r2SCAN+rVV10 gives a slab model of the orthorhombic Pca21 HfO$_2$ (101) surface (free-standing, 8 cation layers) (polar axis along c, 1 HCl adsorbed on each surface per 36 Å² cell) (remark: not checked against measurements; it may have no barrier to the lower form; only metastable) a mean bond length of Cl bound to 1 cation (at the polarization's negative face) of 2.36 Å, a mean Bader charge of Cl bound to 1 cation (at the polarization's negative face) of -0.64 e, an average bond length of 3-fold coordinated O at the negative polar surface of 2.09 angstrom, an average Bader charge of O bonded to 3 cations at the negative polar face of -1.29 e, an average M–OH bond length for OH attached to 1 metal center at the P− surface of 1.91 angstrom and a mean atoms-in-molecules (AIM) charge of OH linked to 1 cation on the negatively poled face of -0.61 e.